{"compound": "Al3Cu2NiHf2Sc", "space_group": "Amm2, No. 38", "method": "r²SCAN", "⟨q_Bader⟩(Sc) [e]": 1.56, "⟨q_Bader⟩(Hf) [e]": 1.45, "⟨q_Bader⟩(Ni) [e]": -3.07, "⟨q_Bader⟩(Cu) [e]": -2.25, "⟨q_Bader⟩(Al) [e]": 1.04}
{"compound": "titanium zinc carbide (Ti3ZnC2)", "space_group": "P63/mmc, No. 194", "method": "r²SCAN", "⟨q_Bader⟩(Ti) [e]": 1.60, "⟨q_Bader⟩(Zn) [e]": -0.87, "⟨q_Bader⟩(C) [e]": -1.96}
{"compound": "C21H16OS", "space_group": "P-1", "method": "r²SCAN+rVV10", "⟨q_Bader⟩(C) [e]": 0.01, "⟨q_Bader⟩(H) [e]": 0.06, "⟨q_Bader⟩(O) [e]": -1.15, "⟨q_Bader⟩(S) [e]": 0.10}
{"compound": "molybdenum iodide (MoI3)", "space_group": "P63/mcm, No. 193", "method": "r²SCAN+U+rVV10", "⟨q_Bader⟩(Mo) [e]": 1.22, "⟨q_Bader⟩(I) [e]": -0.41}
{"compound": "zirconium niobium oxide (Zr6Nb2O17)", "space_group": "C2, No. 5", "method": "r²SCAN", "⟨q_Bader⟩(Zr) [e]": 2.69, "⟨q_Bader⟩(Nb) [e]": 2.88, "⟨q_Bader⟩(O) [e]": -1.29}
{"compound": "intermetallic TiPtCuAu", "space_group": "I-4m2, No. 119", "method": "r²SCAN", "⟨q_Bader⟩(Ti) [e]": 1.59, "⟨q_Bader⟩(Pt) [e]": -0.94, "⟨q_Bader⟩(Cu) [e]": 0.09, "⟨q_Bader⟩(Au) [e]": -0.74}
{"compound": "cesium cobalt niobium sulfide (Cs2CoNbS4)", "space_group": "P-1, No. 2", "method": "r²SCAN+rVV10", "⟨q_Bader⟩(Cs) [e]": 0.82, "⟨q_Bader⟩(Co) [e]": 0.65, "⟨q_Bader⟩(Nb) [e]": 1.78, "⟨q_Bader⟩(S) [e]": -1.02}
{"compound": "Rb6H2I3Br", "space_group": "C2/m", "method": "r²SCAN+rVV10", "⟨q_Bader⟩(Rb) [e]": 0.81, "⟨q_Bader⟩(H) [e]": -0.79, "⟨q_Bader⟩(I) [e]": -0.81, "⟨q_Bader⟩(Br) [e]": -0.84}
{"compound": "intermetallic Ba2Mg3Ga2", "space_group": "C2/m, No. 12", "method": "r²SCAN", "⟨q_Bader⟩(Ba) [e]": 1.10, "⟨q_Bader⟩(Mg) [e]": 1.10, "⟨q_Bader⟩(Ga) [e]": -2.75}
{"compound": "niobium nickel telluride (NbNiTe2)", "space_group": "P21/c, No. 14", "method": "r²SCAN+rVV10", "⟨q_Bader⟩(Ni) [e]": -0.26, "⟨q_Bader⟩(Nb) [e]": 1.15, "⟨q_Bader⟩(Te) [e]": -0.44}
{"compound": "Fe2PtCl8", "space_group": "C2/m", "method": "r²SCAN+U+rVV10", "⟨q_Bader⟩(Fe) [e]": 1.59, "⟨q_Bader⟩(Pt) [e]": 0.64, "⟨q_Bader⟩(Cl) [e]": -0.48}
{"compound": "strontium calcium selenide (SrCa3Se4)", "space_group": "Cmmm, No. 65", "method": "r²SCAN+rVV10", "⟨q_Bader⟩(Sr) [e]": 1.48, "⟨q_Bader⟩(Ca) [e]": 1.51, "⟨q_Bader⟩(Se) [e]": -1.50}
{"compound": "calcium palladium phosphide (Ca2PdP2)", "space_group": "C2/m, No. 12", "method": "r²SCAN", "⟨q_Bader⟩(Ca) [e]": 1.41, "⟨q_Bader⟩(Pd) [e]": -0.68, "⟨q_Bader⟩(P) [e]": -1.07}
{"compound": "C8H6ClF3N2O4", "space_group": "P-1", "method": "r²SCAN+rVV10", "⟨q_Bader⟩(C) [e]": 0.51, "⟨q_Bader⟩(H) [e]": 0.25, "⟨q_Bader⟩(O) [e]": -1.05, "⟨q_Bader⟩(N) [e]": -1.33, "⟨q_Bader⟩(Cl) [e]": 3.31, "⟨q_Bader⟩(F) [e]": -0.67}
{"compound": "strontium copper rhodium oxide (Sr2CuRhO6)", "space_group": "I4/m, No. 87", "method": "r²SCAN", "⟨q_Bader⟩(Sr) [e]": 1.64, "⟨q_Bader⟩(Cu) [e]": 1.36, "⟨q_Bader⟩(Rh) [e]": 1.87, "⟨q_Bader⟩(O) [e]": -1.08}
{"compound": "La2Ag4Zn5", "space_group": "Fmmm", "method": "r²SCAN", "⟨q_Bader⟩(La) [e]": 1.50, "⟨q_Bader⟩(Ag) [e]": -0.62, "⟨q_Bader⟩(Zn) [e]": -0.10}
{"compound": "MnCs2Br4Cl2", "space_group": "I4/mmm, No. 139", "method": "r²SCAN+U+rVV10", "⟨q_Bader⟩(Cs) [e]": 0.86, "⟨q_Bader⟩(Mn) [e]": 1.52, "⟨q_Bader⟩(Br) [e]": -0.51, "⟨q_Bader⟩(Cl) [e]": -0.60}
{"compound": "Y3Zn4In2", "space_group": "C2/m", "method": "r²SCAN", "⟨q_Bader⟩(Y) [e]": 1.58, "⟨q_Bader⟩(Zn) [e]": -0.69, "⟨q_Bader⟩(In) [e]": -1.00}
{"compound": "strontium tin nitride (Sr3Sn2N2)", "space_group": "I4/mmm, No. 139", "method": "r²SCAN", "⟨q_Bader⟩(Sr) [e]": 1.40, "⟨q_Bader⟩(Sn) [e]": -0.41, "⟨q_Bader⟩(N) [e]": -1.70}
{"compound": "Mn3O2F4", "space_group": "P-1, No. 2", "method": "r²SCAN+U", "⟨q_Bader⟩(Mn) [e]": 1.83, "⟨q_Bader⟩(O) [e]": -1.16, "⟨q_Bader⟩(F) [e]": -0.79}
{"compound": "SrAu2Al2", "space_group": "I4/mmm", "method": "r²SCAN", "⟨q_Bader⟩(Sr) [e]": 1.43, "⟨q_Bader⟩(Au) [e]": -2.34, "⟨q_Bader⟩(Al) [e]": 1.63}
{"compound": "C10H8N2O", "space_group": "P-1", "method": "r²SCAN+rVV10", "⟨q_Bader⟩(C) [e]": 0.31, "⟨q_Bader⟩(H) [e]": 0.09, "⟨q_Bader⟩(O) [e]": -1.18, "⟨q_Bader⟩(N) [e]": -1.29}
{"compound": "huntite-type CeFe3B4O12", "method": "r²SCAN+U", "⟨q_Bader⟩(Ce) [e]": 2.25, "⟨q_Bader⟩(Fe) [e]": 2.02, "⟨q_Bader⟩(B) [e]": 2.42, "⟨q_Bader⟩(O) [e]": -1.50}
{"compound": "intermetallic TaRh2Zn", "space_group": "I4/mmm, No. 139", "method": "r²SCAN", "⟨q_Bader⟩(Ta) [e]": 1.51, "⟨q_Bader⟩(Rh) [e]": -0.91, "⟨q_Bader⟩(Zn) [e]": 0.31}
{"compound": "intermetallic Nb8V2W", "space_group": "C2/m, No. 12", "method": "r²SCAN", "⟨q_Bader⟩(Nb) [e]": 0.07, "⟨q_Bader⟩(V) [e]": 0.22, "⟨q_Bader⟩(W) [e]": -1.01}
{"compound": "barium ruthenium oxide (Ba3RuO6)", "space_group": "P21/c, No. 14", "method": "r²SCAN", "⟨q_Bader⟩(Ba) [e]": 1.57, "⟨q_Bader⟩(Ru) [e]": 2.27, "⟨q_Bader⟩(O) [e]": -1.16}
{"compound": "barium silver uranium sulfide (BaAg2U2S7)", "space_group": "I4/mmm, No. 139", "method": "r²SCAN+rVV10", "⟨q_Bader⟩(Ag) [e]": 0.49, "⟨q_Bader⟩(Ba) [e]": 1.58, "⟨q_Bader⟩(U) [e]": 2.15, "⟨q_Bader⟩(S) [e]": -0.98}
{"compound": "strontium copper indium selenide (SrCuInSe3)", "space_group": "P21/m, No. 11", "method": "r²SCAN+rVV10", "⟨q_Bader⟩(Sr) [e]": 1.51, "⟨q_Bader⟩(Cu) [e]": 0.28, "⟨q_Bader⟩(In) [e]": 1.27, "⟨q_Bader⟩(Se) [e]": -1.02}
{"compound": "intermetallic Sr2Ag4Zn3Ga", "space_group": "P-4m2, No. 115", "method": "r²SCAN", "⟨q_Bader⟩(Sr) [e]": 1.42, "⟨q_Bader⟩(Ag) [e]": -0.66, "⟨q_Bader⟩(Zn) [e]": -0.03, "⟨q_Bader⟩(Ga) [e]": -0.10}
{"compound": "C14H9NOS", "space_group": "P21", "method": "r²SCAN+rVV10", "⟨q_Bader⟩(C) [e]": 0.11, "⟨q_Bader⟩(H) [e]": 0.09, "⟨q_Bader⟩(O) [e]": -1.18, "⟨q_Bader⟩(N) [e]": -1.27, "⟨q_Bader⟩(S) [e]": 0.11}
{"compound": "cobalt tin telluride (CoSn3Te)", "space_group": "P21, No. 4", "method": "r²SCAN+rVV10", "⟨q_Bader⟩(Co) [e]": -0.45, "⟨q_Bader⟩(Sn) [e]": 0.33, "⟨q_Bader⟩(Te) [e]": -0.54}
{"compound": "intermetallic TaMo", "space_group": "P4/nmm, No. 129", "method": "r²SCAN", "⟨q_Bader⟩(Ta) [e]": 0.44, "⟨q_Bader⟩(Mo) [e]": -0.44}